{"compound": "Hf2Cr2AlC3", "space_group": "P63/mmc", "method": "PBEsol+DMFT", "max. long-lived d moment (PM state) [μB]": 1.104, "largest instantaneous d-electron local moment [μB]": 2.196, "quasiparticle mass enhancement": 2.197}
{"compound": "Hf2FeCo3", "space_group": "P63/mmc", "method": "PBEsol+DMFT", "max. long-lived d moment (PM state) [μB]": 1.137, "largest instantaneous d-electron local moment [μB]": 2.079, "quasiparticle mass enhancement": 1.859}
{"compound": "CoPSe", "space_group": "P21/c", "system": "-1.2% biaxial strain in the (100) plane", "method": "PBEsol+DMFT", "max. long-lived d moment (PM state) [μB]": 0.000, "largest instantaneous d-electron local moment [μB]": 1.304}
{"compound": "ilmenite NiTiO3", "space_group": "R-3", "system": "25% unlike-species pairs, R-3 ordering", "method": "PBEsol+DMFT", "max. long-lived d moment (PM state) [μB]": 1.845, "largest instantaneous d-electron local moment [μB]": 1.891}